DFT results

RuCl(CO)* → Ru(CO)* + Cl* on Ru(0001) was studied in harmonic transition-state theory on r2SCAN+rVV10//rev-vdW-DF2 (remark: the same calculation in rev-vdW-DF2 missed its lab check on barriers), where its log10 k_f(200 °C) in s⁻¹ equals 8.7, its log10 k_f(300 °C) in s⁻¹ equals 9.4, its log10 k_f(400 °C) in s⁻¹ equals 9.9 and its log10 of the site-normalized backward rate constant in s⁻¹ at unit coverages, 300 °C equals 10.5.
The reaction O-[C3H9Si]* + MoOCl4 → O-MoOCl3* + [C3H9Si]Cl at a full inhibitor layer of (dimethylamino)trimethylsilane (bound by SiMe3(NMe2) + H* → SiC3H9* + C2H7N; 2.8 per nm²), less one molecule per cell, on amorphous SiO2 surface with an OH density of 4.1 nm⁻² (10 Pa gas pressure, 1.45 nm² cell) was studied in transition-state theory on HSE06-D3(BJ)//r2SCAN+rVV10 (remark: not checked against measurements; from a constrained structure, not a true saddle; one patch of a glass that a learned potential made; the slab has a lower form; with estimated vibrations), where its log k (base 10, k in s⁻¹) for the surface reaction from the adsorbed state at 400 °C equals -3.2.